Formula & Space group & System & Functional & Remark & Result \\
\hline
ScAl7N8 & Cm & - & G₀W₀@r2SCAN, with spin-orbit coupling where it matters, averaged at 300 K, over all directions & - & ⟨mh*⟩ (G₀W₀) 3.22 m₀ \\
Na2CN2 & C2/m & - & DFT (r2SCAN) & - & V/N 12.8 Å³/atom \\
BeSb₂Si(111) slab & No. 122 & - & DFT (r2SCAN) & may be polar & surface energy γ 0.89 J/m^2 \\
MgTe₅Zn₄ & No. 156 & - & derived from AMSET without the carriers' screening of phonons (r2SCAN's bands fitted to HSE06's, with spin-orbit coupling), and from the phonons' Boltzmann equation (r2SCAN) & - & p-type zT_max at 900 K with κ_lat extrapolated from 300 K 0.277 \\
Li2NiF4 & Imma & (211) surface & r2SCAN+U & - & surface energy γ 0.70 J/m^2 \\
cyclododecasulfur (sulfur) & - & (101) facet & r2SCAN+rVV10 & - & ionization potential (IP) 6.16 eV \\
NbO₄Ta(101) slab & No. 80 & - & DFT (r2SCAN) & may be polar & surface energy γ 1.25 J/m^2 \\
Pd₁₃Te₃ & No. 227 & - & DFT (r2SCAN) & - & photon-energy span of the hyperbolic band 0.00 eV; C* value in CIELAB colour space 8; L* 78; CIELAB red–green component 3; b* component in CIE L*a*b* color space 8; minimum plasma frequency over polarization directions 3.68 eV \\
pyrochlore Dy₂O₇V₂ & - & - & hybrid DFT (HSE06) & 4f moments left out & net magnetic moment μ 0.18 Bohr magnetons per atom \\
AlCu₂InS₃Se & No. 1 & - & phonons at Γ and the response to a field (r2SCAN) & - & AMSET input static dielectric constant ε0 9.7; effective polar phonon energy 35 meV \\
Ga₃K & No. 119 & - & r2SCAN+rVV10 & - & compression modulus 42 GPa \\
AsCdPSi & No. 24 & - & DFT (r2SCAN) & - & ρ_calc 4.54 g/cm^3; energy relative to competing phases 6 meV per atom; cohesion energy 3.24 eV per atom \\